Calculated properties

Calculations on a zinc-on-silicon substitution in 3C-SiC (-2 charge state, 1 × 10²⁰ defects per cm³, excluding phonon scattering by free carriers) with r²SCAN + T-matrix and Boltzmann transport (remark: this method missed its lab check on dopants that give free carriers; the defect's scattering is probably a little low; may not be converged in the phonon mesh) yield a loss of lattice thermal conductivity (LTC) at 300 K of 52 % and a thermal resistivity increment ΔW (300 K) of 2.1 m K/kW.
With HSE06 (partly with r²SCAN force constants) + T-matrix and Boltzmann transport, we obtain for a silver-on-magnesium substitution in B1 MgO (-1 charge state, 1 × 10²⁰ defects per cm³, excluding phonon scattering by free carriers) (remark: the same calculation in r2SCAN missed its lab check on dopants that give free carriers; the defect's scattering is probably a little low) a loss of lattice thermal conductivity (LTC) at 300 K of 26 % and a thermal resistivity increment ΔW (300 K) of 6.5 m K/kW.
With r²SCAN + T-matrix and Boltzmann transport, we obtain for Cr on Si's site in β-Si3N4 [P63/m] (neutral, 2 unpaired electrons, 1e20 defects/cm³, averaged over directions) (remark: this method missed its lab check; leaves out scattering by the defect's spin or reorientation; this method makes the pure crystal's conductivity far too high; a defect's relative effect may be much too large) a loss of lattice thermal conductivity (LTC) at 300 K of 48 %.
With HSE06 (partly with r²SCAN force constants) + T-matrix and Boltzmann transport, we obtain for a boron-on-arsenic substitution in cubic AlAs (-2 charge state, 1 × 10²⁰ defects per cm³, excluding phonon scattering by free carriers) (remark: the same calculation in r2SCAN missed its lab check on dopants that give free carriers; the defect's scattering is probably a little low) a loss of lattice thermal conductivity (LTC) at 300 K of 49 % and a thermal resistivity increment ΔW (300 K) of 9.5 m K/kW.
Calculations on substitutional sulfur in Ge-I (neutral defects at 1e20 cm⁻³) with HSE06 (partly with r²SCAN force constants) + T-matrix and Boltzmann transport (remark: the same calculation in r2SCAN missed its lab check; rough, as its electronic state depends on the k-points; the force constants are rough) yield a loss of lattice thermal conductivity (LTC) at 300 K of 48 % and a thermal resistivity increment ΔW (300 K) of 14 m K/kW.
Calculations on a nitrogen-on-oxygen substitution in rhombohedral ZnInGaO4 [R3m] (1×10^20 uncharged defects per cm³, each with 1 unpaired electron, at O positions with 3 Ga and 1 Zn in the first shell, ordered lattice, mean over all directions) with r²SCAN + T-matrix and Boltzmann transport (remark: this method missed its lab check; leaves out scattering by the defect's spin or reorientation; the real, disordered material conducts heat much less well; probably a little high, from the phonon mesh) yield a loss of lattice thermal conductivity (LTC) at 300 K of 1.9 % and a thermal resistivity increment ΔW (300 K) of 0.79 m K/kW.
With r²SCAN + T-matrix and Boltzmann transport, we obtain for Cu on Ge's site in zinc-blende GeSi [F-43m] (ordered model, charge -1, no free-carrier scattering, 1e20 defects/cm³) (remark: this method missed its lab check on dopants that give free carriers; rough, as its electronic state depends on the k-points; the real, disordered material conducts heat much less well; sensitive to a small gap between the defect's levels) a loss of lattice thermal conductivity (LTC) at 300 K of 77 % and a thermal resistivity increment ΔW (300 K) of 26 m K/kW.
With PBEsol (partly with r²SCAN force constants) + T-matrix and Boltzmann transport, we obtain for the fluorine interstitial in cubic In2O3 (-1 charge state, 1 × 10²⁰ defects per cm³, excluding phonon scattering by free carriers) (remark: the same calculation in r2SCAN missed its lab check on dopants that give free carriers; the defect's scattering is probably a little low) a loss of lattice thermal conductivity (LTC) at 300 K of 6.1 % and a thermal resistivity increment ΔW (300 K) of 5.1 m K/kW.